Simulation summary

formula; symmetry; case; functional; formation energy [eV]
HfTiMoSi6; P2; neutral silicon-on-titanium antisite defect (Si_Ti), supercell size: 36 atoms, reference: pure elements; DFT (PBEsol); 4.20